Simulation summary

With optB86b-vdW, we obtain for TaNb2TiC4 (space group P2/m, monoclinic) a density of states within about 0.2 eV of the Fermi level of 0.356 states/eV per atom.
With AM05, we obtain for rock-salt ZrN (space group Fm-3m, cubic) a density of states within about 0.2 eV of the Fermi level of 0.329 states/eV per atom and a mean Fermi velocity of 10.27 10⁵ m/s.
Calculations on fcc Ti with DFT-r2SCAN yield a density of states within about 0.2 eV of the Fermi level of 1.549 states/eV per atom and a mean Fermi velocity of 3.520 10⁵ m/s.
With DFT (LDA), we obtain for δ-TiH2 (+2.4% [111] uniaxial strain) a density of states within about 0.2 eV of the Fermi level of 0.515 states/eV per atom, a mean Fermi velocity of 1.916 10⁵ m/s, an energy relative to the unstrained cell of -0.717 meV/atom and a uniaxial stress, positive in tension of 0.006 GPa.
Calculations on AlNi3Fe3Sb (space group Amm2, orthorhombic) (biaxial ε_∥ = -1.5%, (001) plane) with DFT-PBE yield a density of states within about 0.2 eV of the Fermi level of 0.750 states/eV per atom, a spin polarisation near the Fermi level of -23.70 % and a largest spin moment on one atom of 2.006 μB.
With DFT-PBE, we obtain for Nb2LaKO6 (space group P4/mmm, tetragonal) (under +3.6% shear between [001] and [100]) a density of states within about 0.2 eV of the Fermi level of 0.297 states/eV per atom, an energy relative to the unstrained cell of 3.343 meV/atom and a shear stress of 2.261 GPa.
Calculations on NbSnS4 (space group P2/m) with PBE+D3(BJ) yield a density of states within about 0.2 eV of the Fermi level of 0.446 states/eV per atom.
With DFT-PBE, we obtain for Sr2TiNbO6 (space group Fm-3m) a density of states within about 0.2 eV of the Fermi level of 0.207 states/eV per atom.